Compound; System; Method; Result
gaseous GaCl2(NEt2)⁻; doublet, anion of: dichloro(diethylamido)gallium; ωB97X-D3(BJ); "Ga–Cl distance (center to ligand) 2.280 Å; Ga–N distance 1.895 Å; Cl-Ga-Cl bond angle 110 deg; minimum Cl-Ga-N angle 105 deg; maximum Cl-Ga-N angle 106 deg"
Ga(CH₃)₃ + SiCl₄ → Ga(CH₃)₂Cl + SiCl₃CH₃ (gas-phase ligand exchange); -; ωB97X-D3(BJ); "length of the newly formed Ga–Cl bond in the first product 2.17 Å; Mayer bond order of the first product's new gallium–chlorine bond 1.04; Hirshfeld partial charge on the Ga atom of the first product 0.53 e; length of the new silicon–carbon bond in the second reaction product 1.84 Å; Mayer bond order between the newly bonded Si and C atoms in the second product 1.18; Hirshfeld partial charge q(Si) in the second product 0.36 e"
gaseous GaCl2(OCH2CF3)⁺; doublet, cation of: dichloro(2,2,2-trifluoroethoxo)gallium; ωB97X-D3(BJ); "Ga–Cl distance (center to ligand) 2.061 Å; Ga–O distance 2.056 Å; Cl-Ga-Cl bond angle 147 deg; minimum Cl-Ga-O angle 103 deg; maximum Cl-Ga-O angle 105 deg"
gaseous GaCl2(OMe)⁺; doublet, cation of: dichloro(methoxo)gallium; ωB97X-D3(BJ); "Ga–Cl distance (center to ligand) 2.053 Å; Ga–O distance 1.978 Å; Cl-Ga-Cl bond angle 147 deg; minimum Cl-Ga-O angle 106 deg; maximum Cl-Ga-O angle 108 deg"
gaseous GaCl(NMe2)2; name: chlorobis(dimethylamido)gallium; ωB97X-D3(BJ); "Ga–Cl distance 2.150 Å; Ga–N distance (center to ligand) 1.808 Å; Cl–Ga–N interatomic angle 116 deg; N-Ga-N bond angle 128 deg"
gaseous GaCl(OiPr); name: chloro(isopropoxo)gallium; ωB97X-D3(BJ); "Ga–Cl distance 2.161 Å; Ga–O distance 1.793 Å; Cl–Ga–O interatomic angle 114 deg"
gaseous GaCl2(SMe)⁺; doublet, cation of: dichloro(methanethiolato)gallium; ωB97X-D3(BJ); "Ga–Cl distance (center to ligand) 2.066 Å; Ga–S distance 2.354 Å; Cl-Ga-Cl bond angle 138 deg; Cl–Ga–S interatomic angle 111 deg"
the gas-phase ligand exchange GaF3 + BCl3 → GaClF2 + BCl2F; -; ωB97X-D3(BJ); "length of the newly formed Ga–Cl bond in the first product 2.09 Å; Mayer bond order of the first product's new gallium–chlorine bond 1.22; Hirshfeld partial charge on the Ga atom of the first product 0.72 e; length of the new boron–fluorine bond in the second reaction product 1.32 Å; Mayer bond order between the newly bonded B and F atoms in the second product 1.27; Hirshfeld partial charge q(B) in the second product 0.25 e"